Simulation summary

Q: What does r2SCAN on HSE06 geometries give for a substitutional Mg impurity at the Ga site next to a vacancy on the N sublattice in gallium nitride (charge +1, spin 1/2, about Cs symmetry, nucleus: Ga with 4 N at 1.93 to 2.00 Å, 5.29 Å from the atom with the most spin, mean of 2 alike) (remark: this charge is never the stable one)?
A: The ⁶⁹Ga nuclear quadrupole coupling eQV_zz/h is 16.4 MHz and the atomic spin population (Voronoi partitioning) is 0.004 electrons.